DFT results

| compound | space group | case | functional | remark | result |
|---|---|---|---|---|---|
| α-quartz SiO2(0001) with 9.7 geminal silanols per nm² | - | etch step (*O)2SiF2 + HCl(g) + NH3(g) → (*O)SiClF2 + *OH + NH3(g) (HCl breaking the Si-O back bond, with NH3 as the proton's relay), 1.44 nm² cell | r²SCAN+rVV10 | the saddle covers only a later part of the step; charges from the smooth valence density | Bader charge of the reacting O atom at the transition state -1.53 e; Bader charge of the reacting Si atom at the transition state 3.21 e; Bader charge of the reacting Cl atom at the transition state -0.73 e; Bader charge of the reacting N atom at the transition state -1.29 e |
| CH2C(CH)O on the (0001) surface of ruthenium | - | - | optB88-vdW//rev-vdW-DF2 | the same calculation in rev-vdW-DF2 missed its lab check | formation energy (against CH4(g), H2O(g) and H2(g)) 2.84 eV |
| charge-compensated Mg-doped tetragonal ZrO2 (P42/nmc) with Mg on 3.12% of cation sites and vacancies on 1.56% of O sites | - | clamped to the polar phase's (111) plane at -1% biaxial strain, in its own lowest orientation, one quasi-random Zr31MgO63 cell | HSE06 on r²SCAN+rVV10 geometries | not checked against measurements | calculated band gap (counting any defect levels) 5.6 eV |
| the reaction Sc(CH3NC(CH3)NCH2)(Me-amd)2* → Sc(Me-amd)2* + CH3NC(CH3)NCH2* on Al/Sc-terminated Al3Sc(111) | - | Me-amd: N,N'-dimethylacetamidinate | r²SCAN+rVV10//rev-vdW-DF2 | the same calculation in rev-vdW-DF2 missed its lab check; the barrier may be too low, as DFT didn't follow the whole path | activation barrier from the adsorbed reactant 0.55 eV |
| surface decomposition of CH3NCH* to CH2NCH* + H* on the Si termination of NiSi2(111) | - | - | RPBE//rev-vdW-DF2 | not checked against measurements; the surface itself rearranges | reaction energy (each species adsorbed separately) 0.45 eV |
| YRh2Si2 | I4/mmm | r2SCAN structure | HSE06 + Boltzmann transport with a constant mean free path | the same calculation in r2SCAN missed its lab check | apparent carrier density from the size of the mean Hall coefficient at 295 K 1.80 ×10²² cm⁻³; Hall mobility at 295 K per nm of mean free path 2.11 cm²/(V s) |
| bare m-HfO2(001) surface | - | ordered monolayer of the phosphonic acid C18H39O3P (R-PO(OH)2 → RPO3H* + H*, R = octadecyl, H* on a surface anion) | BEEF-vdW on rev-vdW-DF2 geometries | this kind of calculation missed its lab check; at one density or more, protons moved, so the layer isn't quite the equation's product; at one density or more, includes a rearrangement of the surface | packing density with the lowest energy per molecule (out of 2.53 and 3.79) 2.53 molecules/nm² |
| the reaction OCHNCHO* + O* → OCHNCO* + OH* on Cu(111) | - | - | rev-vdW-DF2 | not checked against measurements | reaction energy (each species adsorbed separately) 0.37 eV |
| extrinsic stacking fault on (1 1 1) with displacement vector 1/6[1 1 -2] on each of two planes in fcc Ir | - | - | LAK + Landauer transport | the same calculation in r2SCAN missed its lab check | specific resistance 0.111 fΩ m²; mean electron reflection probability 17.1 %; Landauer conductance per area 1.543 ×10¹⁵ S/m² |
| the aqueous cleavage of the Si-N bond of Si(NH2)3-NHBH2 (a cluster model of SiBN) by HF with H3O⁺ | - | 3 further explicit waters, etchant at 1 mol/L, its parts already together, associative path | LC-ωPBE-D3(BJ)/SMD//B3LYP-D4 | this method missed its lab check; the change with temperature is unreliable; probably overstates the barrier, as another protonated group would leave first; ωB97M-V's Si-N barriers are far below those from measured etch rates | log10 of the Eyring rate per bond in s⁻¹ (80 °C, 1 mol/L of preassociated etchant) -4.6 |
| OH-terminated amorphous Ta2O5 (4.7 OH nm⁻²) | - | reaction O-H* + HfCp2Cl2 → O-Hf(C5H5)Cl2* + CpH (HfCp2Cl2 = dichlorobis(cyclopentadienyl)hafnium), 1.27 nm² cell | r²SCAN+rVV10 | this method missed its lab check on barriers; one patch of a glass that a learned potential made; the slab has a lower form | activation barrier (from the adsorbed state) 1.06 eV; transition-state energy (relative to the separated reactants) -0.42 eV |
| zinc-blende GeSi | F-43m | Bi on Si's site, with the pure elements as reservoirs | rev-vdW-DF2 with HSE06 band edges | not checked against measurements | formation energy with Fermi level in mid gap 1.42 eV; most stable charge with Fermi level in mid gap 1 e |
| β-trisilicon tetranitride | P63/m | Si_{i} center, net spin 1 μB at charge +1 and 0 μB at charge 0 | DFT (r2SCAN) | the spin is unsure; such values missed their lab check | relaxation energy (charge +1, from the geometry of charge 0) 1.11 eV; Huang Rhys factor (charge +1, from the geometry of charge 0) 29; effective phonon energy (charge +1, along the +1/0 configuration coordinate) 33 meV; relaxation energy (charge 0, from the geometry of charge +1) 0.80 eV; Huang Rhys factor (charge 0, from the geometry of charge +1) 16; effective phonon energy (charge 0, along the +1/0 configuration coordinate) 40 meV |
| the gas-phase oxidative addition Rh(CH2CHCH2)(CO)2 + H2O → RhH(CH2CHCH2)(OH)(CO)2 | - | - | ωB97X-D3(BJ) | a species has a lower, rearranged form | O-H distance (broken bond, in the product) 2.53 Å; O-H Mayer bond order (broken bond, in the product) 0.03; Rh-O distance (new bond in the product) 2.02 Å; Rh-O Mayer bond order (new bond in the product) 0.78; Rh-H distance (new bond in the product) 1.56 Å; Rh-H Mayer bond order (new bond in the product) 0.84 |
| gas-phase dissociative electron attachment e⁻ + NEtMe → NEt + CH3⁻ | - | parent molecule: ethylmethylaminyl radical | PBE0-D3(BJ)//ωB97X-D3(BJ) | not checked against measurements | thermochemical threshold energy at 0 K 3.18 eV |
| gas-phase dissociation InMe2(CF3) → InMe2 + CF3 | - | - | B2GP-PLYP-D3(BJ)//ωB97X-D3(BJ) | not checked against measurements | bond dissociation energy at 0 K 2.74 eV |
| 4H-carborundum | - | P_{C}–Va_{C}, 4H polytype, charge +2, spin 1/2, on the quasi-cubic site of C and the quasi-cubic site of C, about C1 symmetry, nucleus: Si with 2 C at 1.87 Å, 1 P at 2.21 Å and 1 Si at 2.63 Å, 3.23 Å from the atom with the most spin | r²SCAN on HSE06 geometries | the isotropic part lacks core polarization | isotropic ²⁹Si hyperfine coupling a -173 MHz; axial ²⁹Si hyperfine coupling b (A∥ = a + 2b) -15.8 MHz |
| transformation of Si(OH)2(NH2)2 plus H3PO4 into NH3 plus Si(OH)2(NH2)(OP(O)(OH)2) under aqueous conditions | - | undissociated molecules at 1 mol/L in pure water, no explicit solvent | PBE0-D3(BJ)/SMD//B3LYP-D4 | checked against only a few measurements | Gibbs energy of reaction at 25 °C -55.2 kJ/mol |
| anti-aligned SnSe2-on-HfSe2 bilayer in the AbC BaC registry | - | sites lettered from the bottom, anions in capitals, strained to a common lattice | r²SCAN+rVV10 | not checked against measurements | valence band maximum relative to the vacuum above (at Γ) -6.043 eV; share of the valence band maximum on layer 1 from the bottom 98 %; share of the valence band maximum on layer 2 from the bottom 2 %; conduction band minimum relative to the vacuum above (at M) -5.220 eV; share of the conduction band minimum on layer 1 from the bottom 23 %; share of the conduction band minimum on layer 2 from the bottom 77 % |
| the gas-phase ion-pair formation e⁻ + BH2(OEt) → BH2⁻ + OEt⁺ (rearranged) + e⁻ | - | - | CCSD(T)//ωB97X-D3(BJ) | not checked against measurements; a ground state's spin is unsure | thermochemical threshold energy at 0 K 12.08 eV |
| pair of neutral Na and Co atoms in vacuum | - | lowest electronic state found, spin-unrestricted | scalar-relativistic r²SCAN | - | expectation value of S² (1.6 Å apart) 2.05; expectation value of S² (1.8 Å apart) 2.04; expectation value of S² (2 Å apart) 2.05; expectation value of S² (2.2 Å apart) 2.05 |
| amorphous In-Zn-O with In:Zn = 1:1 | - | O atom (neighbours Zn at 1.85 Å (which has 4 O), In at 2.13 Å (6 O), In at 2.19 Å (6 O); 3.82 Å from the defect) at an O vacancy (charge 0; the missing O was bonded to 4 In; nearest metals In at 1.7 Å, In at 2.2 Å, In at 2.3 Å, In at 2.6 Å and Zn at 3.1 Å), 1 eV broadening, energy scale calibrated to ZnO's measured peak | LAK with a full core hole on r²SCAN geometries | not checked against measurements; a learned potential made the glass; includes a lasting rearrangement of the glass | peak cross-section of the O K-edge absorption (1st of 3 peaks) 0.87 Mb; peak cross-section of the O K-edge absorption (2nd of 3 peaks) 0.59 Mb; peak cross-section of the O K-edge absorption (3rd of 3 peaks) 0.44 Mb |
| product complex (PC) for the ligand exchange In(CH3)3(g) + Al(C2H5)3(g) → In(C2H5)(CH3)2(g) + Al(C2H5)2(CH3)(g) | - | singlet | r²SCAN-D4//ωB97X-D3(BJ) | not checked against measurements | enthalpy at 298 K relative to the separated reactants -74.5 kJ/mol |
| wz-GaN:Li,Nb with 16.7% Li and 16.7% Nb as percentages of all cation sites | - | stress-free, one quasi-random Ga32Li8Nb8N48 cell, single domain | hybrid DFT (HSE06) | not checked against measurements | elastic constant C11 249 GPa; elastic constant C12 108 GPa; elastic constant C13 80 GPa; elastic constant C33 188 GPa; elastic constant C44 74 GPa |
| amorphous Al2O3 with 7.2 OH per nm² | - | reaction [C2H5O]* + MoF6 → F* + [C2H5O]MoF5 at a full inhibitor layer of ethanol (bound by EtOH + OH* → C2H5O* + H2O; 5.4 per nm²), less one molecule per cell,, 1.11 nm² cell, gas at 10 Pa | transition-state theory on rev-vdW-DF2//r²SCAN+rVV10 | not checked against measurements; from a constrained structure, not a true saddle; one patch of a glass that a learned potential made; the slab has a lower form; with estimated vibrations | log10 of the net rate per site in s⁻¹, ignoring competing reactions (250 °C) 0.4; log10 of the net rate per site in s⁻¹, ignoring competing reactions (400 °C) 0.1; log10 of the net rate per site in s⁻¹, ignoring competing reactions (550 °C) -0.1 |
| interstitial H in a-InGaZnO4 at a reduced density of 5.24 g/cm³ | - | 168-atom sample no. 7 | HISS | a learned potential made the glass; not checked against measurements | transition level below conduction band (+1/-1, between each charge's most stable site, counting only the hydride at -1) -0.42 eV; transition level below conduction band (+1/-1, between each charge's most stable site) 0.11 eV |
| MoO2F2* + H* → MoO2F* + HF* step on the (110) surface of Mo | - | - | r²SCAN+rVV10//rev-vdW-DF2 | the same calculation in rev-vdW-DF2 missed its lab check; only an estimate, as no saddle converged | activation barrier from the separately adsorbed reactants 2.05 eV |
| free-standing (001) slab of nonpolar orthorhombic (Pbcn) Hf0.5Zr0.5O2 with 6 cation layers | - | indexed on a 5.0 × 5.7 × 5.2 Å cell, Hf and Zr in alternate planes, with 1 H2O taken up on each face per 28 Å² cell | HSE06 on r²SCAN+rVV10 geometries | not checked against measurements; sensitive to the arrangement of H; the k-mesh can miss a band edge | electron affinity (from the bulk band edge, mean of both faces) 1.19 eV |
| adlayer of RhCp on Si-terminated MnP-type RhSi(011) (axes b < a < c) | - | 1.58 nm² cell | r²SCAN+rVV10//rev-vdW-DF2 | not checked against measurements | mean formation energy per adsorbate (0.6 per nm², against Rh(s), CH4(g) and H2(g)) 4.95 eV; mean formation energy per adsorbate (1.3 per nm², against Rh(s), CH4(g) and H2(g)) 4.96 eV; mean formation energy per adsorbate (1.9 per nm², against Rh(s), CH4(g) and H2(g)) 4.95 eV; mean formation energy per adsorbate (2.5 per nm², against Rh(s), CH4(g) and H2(g)) 4.93 eV; mean formation energy per adsorbate (3.2 per nm², against Rh(s), CH4(g) and H2(g)) 5.19 eV; mean formation energy per adsorbate (3.8 per nm², against Rh(s), CH4(g) and H2(g)) 5.48 eV |
| electron-impact ion-pair formation from gas-phase WI3 giving WI2⁺ and I⁻ | - | - | B2GP-PLYP-D3(BJ)//ωB97X-D3(BJ) | not checked against measurements | thermochemical threshold energy at 0 K 7.91 eV |
| N on O's site in amorphous In-Ga-Zn oxide (In:Ga:Zn = 2:1:1) | - | - | HISS | a learned potential made the glass; not checked against measurements, and a related check on crystals missed; a single hole may be bound too weakly | standard deviation over sites of the effective correlation energy U 0.77 eV |
| surface dissociation step N2(ad) → 2 N(ad) on rhodium(111) with a pre-existing oxygen coverage of 9.9 atoms per nm² | - | 1.01 nm² cell | harmonic transition-state theory on rev-vdW-DF2 | this method missed its lab check on clean surfaces' barriers; the layer rearranges into a higher form than its reference, and a lower one may exist; the barrier may be too high, as the path starts above the reactants' lowest state; the search may have missed a lower arrangement of the layer | log10 of the backward rate constant in s⁻¹ (300 °C, per site at unit coverages) 1.6 |